Calculated properties

Compound & Symmetry & Method & Density of states at the Fermi level [per eV per atom] \\
\hline
orthorhombic NbNiRu & No. 38 & r²SCAN & 0.76 \\